DFT results

Nb3BeC in Cmcm was studied in r²SCAN with the coupling to phonons, where its r2SCAN electronic specific heat coefficient γ, including any spin-orbit correction equals 7.24 mJ/(mol K²).
Within Eliashberg theory (on r²SCAN's linear response, with PBEsol's spin-orbit correction), Pt3Te8 in R-3 is found to have a r2SCAN electronic specific heat coefficient γ, including any spin-orbit correction of 11.35 mJ/(mol K²), an anisotropic Eliashberg Tc with the r2SCAN functional (incl. SOC correction, if any) of 1.1 K, an electron-phonon mass enhancement parameter λ of 0.52, a superconducting Tc within the isotropic approximation to Eliashberg theory of 0.8 K, a clean-limit London penetration depth (r2SCAN, with any spin-orbit correction) of 156 nm and a ξ0 (clean limit, r2SCAN + any SOC correction) of 316 nm.
Y4As3 in R-3m was studied in r²SCAN with the coupling to phonons, where its r2SCAN electronic specific heat coefficient γ, including any spin-orbit correction equals 7.44 mJ/(mol K²).
Within r²SCAN with the coupling to phonons, Y4N3 in R-3m is found to have a r2SCAN electronic specific heat coefficient γ, including any spin-orbit correction of 4.18 mJ/(mol K²).